DFT results

Task: estimate the RPBE on r2SCAN geometries result for diffusion of interstitial iron in Ta (tantalum) (P4_2/mnm) (remark: the same calculation in r2SCAN missed its lab check).
Answer: highest transition-state energy, with the substitutional dopant as the zero of energy 2.72 eV

Task: estimate the PBEsol on r2SCAN geometries result for diffusion of interstitial lithium in Hf (hafnium) (P6_3/mmc) (remark: the same calculation in r2SCAN missed its lab check).
Answer: highest transition-state energy, with the substitutional dopant as the zero of energy 2.30 eV